Computed values

crystal & space group & case & method & mean Fermi velocity [×10⁵ m/s] \\
\hline
Pt$_{2}$Si$_{3}$ & P6$_{3}$/mmc, #194 & r2SCAN structure & r2SCAN + spin-orbit coupling & 9.15 \\
TiRe & Pm-3m, #221 & r2SCAN structure & DFT-r2SCAN & 7.72 \\
LuPtSn & P-62m, #189 & r2SCAN structure & r2SCAN + spin-orbit coupling & 5.57 \\
Mg3Sn & P63/mmc & r2SCAN structure & DFT-PBEsol & 9.06 \\